| Compound | Symmetry | Case | Method | Remark | Result |
|---|---|---|---|---|---|
| OH-terminated α-cristobalite SiO2(101) bearing 4.9 single Si–OH groups per square nanometer | - | O atom (in C12H14O3Y; bonded to 2 O) of the adsorbed product of the step O-Y(MeCp)2* + O3 → O-Y(MeCp)(MeCpO3)* (earlier: Y(MeCp)3 binds at O-H and loses MeCp as MeCpH), adsorbed at an areal density of 0.61/nm² | r2SCAN ΔSCF on r2SCAN+rVV10 geometries | its lab check passed, but had no case like this; the product may have lower forms | O 1s initial-state shift vs. the substrate line 2.66 eV |
| single-layer MoS2 with an amorphous HfO2 overlayer | - | O atom (bonded to 1 H at 0.96 Å and 2 Hf at 2.10 to 2.16 Å; bonded to the added H; 1.1 Å into the amorphous HfO2 from the interface) at Cl on S's site with added H (charge 0; spin moment 2 μB; 0.5 Å into the monolayer MoS2 from the interface) in a stack | PBEsol ΔSCF on HSE06+D3(BJ) geometries | atoms' shifts narrowly missed their lab check; one small model of the interface | initial-state (IS) core-level shift ΔEIS of O 1s, with the mean binding energy inside the defect-free amorphous HfO2 taken as zero 1.00 eV; final-state contribution to the O 1s core-level shift relative to the mean line inside defect-free amorphous HfO2 0.47 eV |
| hydroxylated monoclinic HfO2(-111), with 2.3 terminal OH, 2.3 bridging OH and 2.3 H2O per nm² | - | O atom (bonded to Ru; accepting an H bond from O) of intact adsorbed RuO4, coverage 0.76 per nm² | r2SCAN ΔSCF on r2SCAN+rVV10 geometries | its lab check passed, but had no case like this; a bond of the surface opens | O 1s initial-state shift vs. the substrate line 1.87 eV |
| MgO | Fm-3m | Ga on Mg's site next to a vacancy of O, charge -1, atom: O with 5 Mg at 1.96 to 2.09 Å and 1 Ga at 2.49 Å, 2.5 Å from the defect | r2SCAN ΔSCF | such values missed their lab check | initial-state contribution to the O 1s core-level shift relative to the perfect crystal -0.94 eV |
| amorphous Al2O3 on bixbyite In2O3(001) | - | O atom (bonded to 1 H at 0.98 Å and 2 Al at 1.84 to 1.90 Å; bonded to the added H; 1.7 Å into the amorphous Al2O3 from the interface) at W on In's site with added H (charge +3; spin moment 1 μB; at the interface) in a stack | PBEsol ΔSCF on HSE06 geometries | atoms' shifts narrowly missed their lab check; one small model of the interface; includes a wider rearrangement of the stack; includes this model's interface dipole | initial-state part of the O 1s shift (relative to the mean line inside the bixbyite In2O3 without the defect) 1.75 eV; final-state (screening) part of the O 1s shift (relative to the mean line inside the bixbyite In2O3 without the defect) 1.54 eV |
| bilayer of a-Al2O3 on top of a-InGaZn4O7 | - | O atom (bonded to 3 Zn at 1.96 to 2.04 Å and 1 In at 2.14 Å; 2.9 Å from the defect's centre; 2.8 Å into the amorphous InGaZn4O7 from the interface) at an O vacancy with added N (charge 0; spin moment 1 μB; 2.2 Å into the amorphous InGaZn4O7 from the interface) in a stack | PBEsol ΔSCF on HSE06 geometries | atoms' shifts narrowly missed their lab check; one small model of the interface | initial-state (IS) core-level shift ΔEIS of O 1s, with the mean binding energy inside the defect-free amorphous InGaZn4O7 taken as zero -0.29 eV; final-state contribution to the O 1s core-level shift relative to the mean line inside defect-free amorphous InGaZn4O7 -0.14 eV |
| hexagonal La2O3(0001) hydroxylated to 10.0 OH groups/nm² | - | surface O atom (bonded to H and 2 La, and to Si of the adsorbate; donating an H bond to O; 0.2 Å above the adsorbate-free surface's top heavy atom) beside the adsorbed product of the step O-H* + Si2Cl6 → O-Si(SiCl3)Cl2* + HCl (SiCl3 = trichlorosilyl), adsorbed at an areal density of 0.83/nm² | r2SCAN ΔSCF on r2SCAN+rVV10 geometries | its lab check passed, but had no case like this; one of several forms of this termination; the surface is metastable, as it has a lower form; the substrate's O line converged slowly; the product may have lower forms | O 1s initial-state shift vs. the substrate line 2.02 eV |